First-principles data

At the r²SCAN+rVV10 with HSE06 band edges level, the orthorhombic BiF₃(010)/tetragonal BaHCl(001) heterojunction shows a VBO (film relative to the substrate) of -3.00 eV.

At the r²SCAN+rVV10 level, trigonal La₂O₃(0001) covered by hexagonal BN(0001), lattice match 2 shows an interfacial work of separation of 0.542 J m-2, a shortest interatomic distance across the interface of 1.49 Å and an interface dipole of 0.837 eV.

At the a dielectric-dependent hybrid + SOC level, the β-(AlₓGa₁₋ₓ)₂O₃ (x = 0.25)/β-Al₀.₅In₀.₂₅Ga₁.₂₅O₃ heterojunction, (−201) orientation, at the in-plane lattice constant of β-Ga₂O₃ (remark: this method failed a lab check: barrier for holes) shows a VBO (first layer relative to the second layer) of -0.164 eV.

At the r²SCAN+rVV10 level, hexagonal ZnO(10-10) covered by cubic CsH(100) shows an interfacial work of separation of 0.911 J m-2, a shortest interatomic distance across the interface of 1.62 Å and an interface dipole of -2.96 eV.

At the r²SCAN+rVV10 with HSE06 band edges level, Pt(111)/LaAlO₃(10−14) shows an n-type Schottky barrier of 2.44 eV.

According to r²SCAN+rVV10, orthorhombic Ba₂PdF₆(111) covered by cubic Cu(111), lattice match 2 (remark: this method failed a lab check: work of separation) has an interfacial work of separation of 0.345 J m-2.

At the r²SCAN+rVV10 with HSE06 band edges level, hexagonal ScB₂(11-20)/orthorhombic MoO₃(100) (remark: this method failed a lab check: a barrier's change between two metals on one substrate) shows an n-type Schottky barrier of 0.205 eV and a p-type Schottky barrier of 3.00 eV.

According to r²SCAN+rVV10, Ir(111)/CaTiO₃(001) has an interfacial separation of 2.05 Å.